Calculated properties

When the band of the O-H stretch of hydrogen-bonded OH bonded to Si (the lower in wavenumber of 2 such; one mode per cell) at the reacting site after the step O-Ru(C5H5)(CO)2* + H2O → O-Ru(OH)(CO)2* + CpH (earlier: RuCpEt(CO)2 binds at O-H and loses Et as C2H6) on SiO2(101) (α-cristobalite, 4.9 single silanols/nm²) (1.6 nm² cell) is calculated with PBEsol (remark: not checked against measurements; the product may have lower forms), the IR intensity per cell with the field normal to the surface is 510 km/mol.